First-principles data

reaction Al(C2H5)2(Cp)* → Al(C2H5)(Cp)* + C2H5* on Al/Sc-terminated Al3Sc(111) by rev-vdW-DF2 -> Al-C distance in the transition state (breaking bond) 2.65 Å, magnitude of the transition state's imaginary frequency (rigid slab) 109 cm-1, net Bader charge on the adsorbate in the transition state -1.16 e, zero-point correction to the forward barrier 0.02 eV
atomic H adsorbed on amorphous Si2N2O with 1.7 NH2, 3.4 OH and 3.4 NH per nm², surface coverage 0.85 /nm² by r2SCAN+rVV10 (remark: one small patch, and a learned potential made the glass; the surface is metastable, as it has a lower form) -> shortest nonbonded distance from adsorbate H to surface N 2.22 Å